Computed values

We ran PBE0-D3(BJ) on the gas-phase reaction ReO3Br → ReO3 + Br and found that its bond dissociation enthalpy at 298 K is 347.7 kJ/mol and its reaction entropy at 298 K and 1 bar is 141 J/(mol K). When an O atom (bonded to 3 Ga and 1 Zn; 3.11 Å from the defect) at an O vacancy holding one H (charge -1; as H on metal; the missing O was bonded to 2 Ga and 1 Zn; nearest metals Zn at 1.9 Å, Ga at 2.0 Å, Ga at 2.7 Å, Ga at 3.2 Å and In at 3.4 Å) in a-In–Ga–Zn–O with cation ratio In:Ga:Zn = 1:3:2 is calculated with LAK on r²SCAN geometries (remark: such values missed their lab check; a learned potential made the glass; metals trap two of the electrons, and in HSE06 such forms are almost never as stable as charge +1), the quadrupole coupling C_Q of ¹⁷O is -0.62 MHz.